Computed values

[DFT-r2SCAN] V2Hg2C in P-3m1: density = 11.45 g/cm³, cohesive energy = 3.84 eV/atom, states at Fermi level = 0.433 per eV per atom
[r2SCAN+rVV10] InGaAs2 in F-43m: density = 5.48 g/cm³, energy above competing phases = 34 meV/atom, cohesive energy = 3.31 eV/atom
[r2SCAN+rVV10] K2NbSe2 in R3m, no. 160: density = 3.90 g/cm³, cohesive energy = 3.68 eV/atom, states at Fermi level = 0.119 per eV per atom
[DFT-r2SCAN] Tb2Ni2Al in Immm: density = 8.25 g/cm³, energy above competing phases = -8 meV/atom, states at Fermi level = 0.57 per eV per atom
[DFT-PBEsol] Ba2Sb in I4/mmm, no. 139: density = 5.35 g/cm³, energy above competing phases = 17 meV/atom, states at Fermi level = 0.68 per eV per atom [lab value: density = 5.23 g/cm³ (La2Sb type, X-ray diffraction)]
[DFT-r2SCAN] BaCaGeO4 in Pnma: density = 4.79 g/cm³, energy above competing phases = 19 meV/atom, cohesive energy = 5.51 eV/atom
[r2SCAN+rVV10] AgBa4I3 in P2/c, no. 13: density = 5.10 g/cm³, cohesive energy = 3.26 eV/atom
[DFT-r2SCAN] HoPt in Pnma, no. 62: density = 13.94 g/cm³, energy above competing phases = -95 meV/atom, states at Fermi level = 0.52 per eV per atom